First-principles data

| Compound | Symmetry | experiment | Functional | Formation energy per atom [eV/atom] |
|---|---|---|---|---|
| Fe2NiRh | Pm-3m | - | DFT-r2SCAN | -0.08 |
| MnFeCo4Si2 | P4/mmm | - | DFT-r2SCAN | -0.47 |
| LaF3 | Pmmn | LaF3 (hexagonal, P-3c1): formation enthalpy = -1731.8 kJ/mol (298 K) | DFT-HSE06 | -4.25 |
| LiNbNi2Sb2 | I-42d | - | DFT-r2SCAN | -0.53 |